Al7P2As2Sb3 in R3m by DFT (PBEsol) -> volume 25 Å³ per atom
calcium titanium fluoride (CaTiF5) in C2/c by DFT (PBEsol) -> shear modulus (Hill average) 30.17 GPa, Young's modulus (Hill average) 79.99 GPa, largest spin moment on one atom 0.730 μB, Poisson's ratio (Hill average) 0.326, longitudinal speed of sound in a polycrystal 6.301 km/s, transverse speed of sound in a polycrystal 3.204 km/s